First-principles data

| crystal | symmetry | theory | modulus of elasticity in shear [GPa] | Young's modulus [GPa] | lateral contraction ratio ν | crystal density [g/cm3] | bulk modulus −V(∂P/∂V) [GPa] | elastic anisotropy index Aᵁ |
|---|---|---|---|---|---|---|---|---|
| AgSeF5 | Cc | DFT-r2SCAN | 6.4 | 17.1 | 0.33 | 4.64 | 15.1 | 1.9 |
| NbMoPd6 intermetallic | Pmm2 | DFT-r2SCAN | 77.1 | 207 | 0.34 | 11.4 | 221 | 0.63 |
| nickel tin arsenide Ni5SnAs | P4/mmm | DFT-r2SCAN | 54.8 | 149 | 0.36 | 9.03 | 179 | 0.32 |
| Gd2Zn17 intermetallic | R-3m | DFT-r2SCAN | 62.9 | 154 | 0.23 | 8.01 | 94.1 | 0.03 |